Calculated properties

short-circuited TiN(111)/wz-Al0.67Sc0.33N(0001)/TiN(111) heterostructure with each electrode terminated by its Ti plane, 8 cation planes thick, ordered alloy with zigzag chains of the rarer cation, rock-salt TiN strained to fit the film, abrupt single-domain model, with 1 N added for each outermost cation at its top interface, polarized toward the top interface, at the interface that the polarization points toward / r²SCAN+rVV10 (remark: not checked against measurements; the electrode is strained by up to 5.6%) / areal density of contacts from the film's N to the electrode's Ti 32.6 per nm² / shortest length of contacts from the film's N to the electrode's Ti 1.91 Å / mean length of contacts from the film's N to the electrode's Ti 1.97 Å / areal density of contacts from the film's Al to the electrode's Ti 10.9 per nm² / shortest length of contacts from the film's Al to the electrode's Ti 3.09 Å / mean length of contacts from the film's Al to the electrode's Ti 3.19 Å